Calculated properties

- gas-phase reaction TeCl2 → TeCl + Cl: a collision-limit estimate on ωB97M(2)//PBE0-D3(BJ) (remark: not checked against measurements; spin-orbit coupling is treated only roughly) log10 of the upper limit to the high-pressure-limit rate constant (s⁻¹) at 200 °C -11.5, log10 of the upper limit to the high-pressure-limit rate constant (s⁻¹) at 300 °C -6.7, log10 of the upper limit to the high-pressure-limit rate constant (s⁻¹) at 400 °C -3.4
- gas-phase reaction Pt(CO)3(PMe3) → Pt(CO)2(PMe3) + CO: a collision-limit estimate on ωB97M-V//PBE0-D3(BJ) (remark: not checked against measurements; at the collision or kT/h limit) log10 of the upper limit to the high-pressure-limit rate constant (s⁻¹) at 300 °C 13.1, log10 of the upper limit to the high-pressure-limit rate constant (s⁻¹) at 400 °C 13.1
- gas-phase reaction NbBr5 → NbBr4 + Br: a collision-limit estimate on ωB97M-V//PBE0-D3(BJ) (remark: not checked against measurements; unsure, as CCSD(T) disagrees) log10 of the upper limit to the high-pressure-limit rate constant (s⁻¹) at 200 °C -2.8, log10 of the upper limit to the high-pressure-limit rate constant (s⁻¹) at 300 °C 0.6, log10 of the upper limit to the high-pressure-limit rate constant (s⁻¹) at 400 °C 3.0
- gas-phase reaction TiCp2Br2 → TiCp2Br + Br: a collision-limit estimate on ωB97M-V//PBE0-D3(BJ) (remark: not checked against measurements; unsure, as CCSD(T) disagrees) log10 of the upper limit to the high-pressure-limit rate constant (s⁻¹) at 200 °C -6.2, log10 of the upper limit to the high-pressure-limit rate constant (s⁻¹) at 300 °C -2.1, log10 of the upper limit to the high-pressure-limit rate constant (s⁻¹) at 400 °C 0.8
- gas-phase reaction ZrCl3(NEtMe) → ZrCl2(NEtMe) + Cl: a collision-limit estimate on r2SCAN-D4//PBE0-D3(BJ) (remark: not checked against measurements) log10 of the upper limit to the high-pressure-limit rate constant (s⁻¹) at 200 °C -37.3, log10 of the upper limit to the high-pressure-limit rate constant (s⁻¹) at 300 °C -27.8, log10 of the upper limit to the high-pressure-limit rate constant (s⁻¹) at 400 °C -21.2
- gas-phase reaction Li(nacnac) → Li + nacnac, nacnac: N,N'-dimethyl-2,4-pentanediiminato: a collision-limit estimate on r2SCAN-D4//PBE0-D3(BJ) (remark: not checked against measurements) log10 of the upper limit to the high-pressure-limit rate constant (s⁻¹) at 200 °C -23.7, log10 of the upper limit to the high-pressure-limit rate constant (s⁻¹) at 300 °C -16.5, log10 of the upper limit to the high-pressure-limit rate constant (s⁻¹) at 400 °C -11.5
- the gas-phase reaction Al(SiMe3)Cl2 → AlCl2 + SiMe3: a collision-limit estimate on ωB97M(2)//PBE0-D3(BJ) (remark: not checked against measurements) log10 of the upper limit to the high-pressure-limit rate constant (s⁻¹) at 200 °C -14.7, log10 of the upper limit to the high-pressure-limit rate constant (s⁻¹) at 300 °C -8.9, log10 of the upper limit to the high-pressure-limit rate constant (s⁻¹) at 400 °C -4.8
- gas-phase reaction CoCp(vtms)(CO) → CoCp(CO) + SiMe3(vinyl), vtms: vinyltrimethylsilane: a collision-limit estimate on r2SCAN-D4//PBE0-D3(BJ) (remark: not checked against measurements) log10 of the upper limit to the high-pressure-limit rate constant (s⁻¹) at 200 °C 5.2, log10 of the upper limit to the high-pressure-limit rate constant (s⁻¹) at 300 °C 8.0, log10 of the upper limit to the high-pressure-limit rate constant (s⁻¹) at 400 °C 9.9
- the gas-phase reaction TaF4(NEt2) → TaF3(NEt2) + F: a collision-limit estimate on CCSD(T)//PBE0-D3(BJ) (remark: not checked against measurements) log10 of the upper limit to the high-pressure-limit rate constant (s⁻¹) at 200 °C -47.5, log10 of the upper limit to the high-pressure-limit rate constant (s⁻¹) at 300 °C -36.1, log10 of the upper limit to the high-pressure-limit rate constant (s⁻¹) at 400 °C -28.1
- the gas-phase reaction InCl(OH)2 → InCl(OH) + OH: a collision-limit estimate on ωB97M-V//PBE0-D3(BJ) (remark: not checked against measurements) log10 of the upper limit to the high-pressure-limit rate constant (s⁻¹) at 200 °C -19.8, log10 of the upper limit to the high-pressure-limit rate constant (s⁻¹) at 300 °C -13.1, log10 of the upper limit to the high-pressure-limit rate constant (s⁻¹) at 400 °C -8.5
- gas-phase reaction ZrCp2H2 → ZrCp2H + H: a collision-limit estimate on CCSD(T)//PBE0-D3(BJ) (remark: not checked against measurements) log10 of the upper limit to the high-pressure-limit rate constant (s⁻¹) at 200 °C -14.8, log10 of the upper limit to the high-pressure-limit rate constant (s⁻¹) at 300 °C -9.2, log10 of the upper limit to the high-pressure-limit rate constant (s⁻¹) at 400 °C -5.3
- the gas-phase reaction ZnCl(hmds) → ZnCl + hmds, hmds: bis(trimethylsilyl)amido: a collision-limit estimate on PBE0-D3(BJ) (remark: not checked against measurements) log10 of the upper limit to the high-pressure-limit rate constant (s⁻¹) at 200 °C -21.0, log10 of the upper limit to the high-pressure-limit rate constant (s⁻¹) at 300 °C -13.9, log10 of the upper limit to the high-pressure-limit rate constant (s⁻¹) at 400 °C -9.0
- gas-phase reaction SnCl3I → SnCl2I + Cl: a collision-limit estimate on ωB97M-V//PBE0-D3(BJ) (remark: not checked against measurements) log10 of the upper limit to the high-pressure-limit rate constant (s⁻¹) at 200 °C -20.2, log10 of the upper limit to the high-pressure-limit rate constant (s⁻¹) at 300 °C -13.6, log10 of the upper limit to the high-pressure-limit rate constant (s⁻¹) at 400 °C -9.0
- gas-phase reaction SeMe → Se + Me: a collision-limit estimate on ωB97M(2)//PBE0-D3(BJ) (remark: not checked against measurements) log10 of the upper limit to the high-pressure-limit rate constant (s⁻¹) at 200 °C -13.3, log10 of the upper limit to the high-pressure-limit rate constant (s⁻¹) at 300 °C -8.2, log10 of the upper limit to the high-pressure-limit rate constant (s⁻¹) at 400 °C -4.6
- the gas-phase reaction [Ca(NMe2)2]2 → 2 Ca(NMe2)2: a collision-limit estimate on CCSD(T)//PBE0-D3(BJ) (remark: not checked against measurements) log10 of the upper limit to the high-pressure-limit rate constant (s⁻¹) at 200 °C -13.3, log10 of the upper limit to the high-pressure-limit rate constant (s⁻¹) at 300 °C -7.6, log10 of the upper limit to the high-pressure-limit rate constant (s⁻¹) at 400 °C -3.7
- gas-phase reaction YCp3(NH2Me) → YCp3 + MeNH2: a collision-limit estimate on ωB97M(2)//PBE0-D3(BJ) (remark: not checked against measurements) log10 of the upper limit to the high-pressure-limit rate constant (s⁻¹) at 200 °C 8.6, log10 of the upper limit to the high-pressure-limit rate constant (s⁻¹) at 300 °C 10.1, log10 of the upper limit to the high-pressure-limit rate constant (s⁻¹) at 400 °C 11.2
- gas-phase reaction [AlH2(NEtMe)]2 → 2 AlH2(NEtMe): a collision-limit estimate on CCSD(T)//PBE0-D3(BJ) (remark: not checked against measurements) log10 of the upper limit to the high-pressure-limit rate constant (s⁻¹) at 200 °C -4.6, log10 of the upper limit to the high-pressure-limit rate constant (s⁻¹) at 300 °C -0.1, log10 of the upper limit to the high-pressure-limit rate constant (s⁻¹) at 400 °C 3.0
- gas-phase reaction Pd(iPrCp)2 → Pd(iPrCp) + iPrCp: a collision-limit estimate on ωB97M(2)//PBE0-D3(BJ) (remark: not checked against measurements; a ground state's spin is unsure) log10 of the upper limit to the high-pressure-limit rate constant (s⁻¹) at 200 °C -8.9, log10 of the upper limit to the high-pressure-limit rate constant (s⁻¹) at 300 °C -3.6, log10 of the upper limit to the high-pressure-limit rate constant (s⁻¹) at 400 °C 0.1
- gas-phase reaction [ZnCl(OAc)]2 → 2 ZnCl(OAc): a collision-limit estimate on CCSD(T)//PBE0-D3(BJ) (remark: not checked against measurements) log10 of the upper limit to the high-pressure-limit rate constant (s⁻¹) at 200 °C 6.4, log10 of the upper limit to the high-pressure-limit rate constant (s⁻¹) at 300 °C 8.7, log10 of the upper limit to the high-pressure-limit rate constant (s⁻¹) at 400 °C 10.2
- gas-phase reaction Mg(guan)2 → Mg(guan) + guan, guan: N,N'-diisopropyl-2-dimethylamidoguanidinato: a collision-limit estimate on PBE0-D3(BJ) (remark: not checked against measurements) log10 of the upper limit to the high-pressure-limit rate constant (s⁻¹) at 200 °C -25.3, log10 of the upper limit to the high-pressure-limit rate constant (s⁻¹) at 300 °C -17.1, log10 of the upper limit to the high-pressure-limit rate constant (s⁻¹) at 400 °C -11.3
- the gas-phase reaction HfCl3(NHiPr) → HfCl3 + NHiPr: a collision-limit estimate on PBE0-D3(BJ) (remark: not checked against measurements) log10 of the upper limit to the high-pressure-limit rate constant (s⁻¹) at 200 °C -26.5, log10 of the upper limit to the high-pressure-limit rate constant (s⁻¹) at 300 °C -18.4, log10 of the upper limit to the high-pressure-limit rate constant (s⁻¹) at 400 °C -12.7
- gas-phase reaction Ga(NMe2)2 → Ga(NMe2) + NMe2: a collision-limit estimate on ωB97M(2)//PBE0-D3(BJ) (remark: not checked against measurements) log10 of the upper limit to the high-pressure-limit rate constant (s⁻¹) at 200 °C 6.9, log10 of the upper limit to the high-pressure-limit rate constant (s⁻¹) at 300 °C 8.9, log10 of the upper limit to the high-pressure-limit rate constant (s⁻¹) at 400 °C 10.4
- gas-phase reaction Mo(OiPr)5 → Mo(OiPr)4 + OiPr: a collision-limit estimate on ωB97M(2)//PBE0-D3(BJ) (remark: not checked against measurements; a ground state's spin is unsure) log10 of the upper limit to the high-pressure-limit rate constant (s⁻¹) at 200 °C -15.7, log10 of the upper limit to the high-pressure-limit rate constant (s⁻¹) at 300 °C -9.4, log10 of the upper limit to the high-pressure-limit rate constant (s⁻¹) at 400 °C -4.9
- gas-phase reaction [AlCl2(NMe2)]2 → 2 AlCl2(NMe2): a collision-limit estimate on ωB97M(2)//PBE0-D3(BJ) (remark: not checked against measurements) log10 of the upper limit to the high-pressure-limit rate constant (s⁻¹) at 200 °C -9.9, log10 of the upper limit to the high-pressure-limit rate constant (s⁻¹) at 300 °C -4.6, log10 of the upper limit to the high-pressure-limit rate constant (s⁻¹) at 400 °C -0.9